First-principles data

PBEsol predicts that cubic BeTi [Pm3̄m] has a net spin moment of 0.00 μB per atom.
r²SCAN gives monoclinic Ni₇Fe₅ [C2/m] a net spin moment of 1.60 μB per atom.
r²SCAN gives Ni2O(PO4) [Pnma] (remark: the magnetic order is undecided) a net spin moment of 0.12 μB per atom.
r²SCAN gives hexagonal GaNi₃Ta₂ [P6₃/mmc] a net spin moment of 0.42 μB per atom.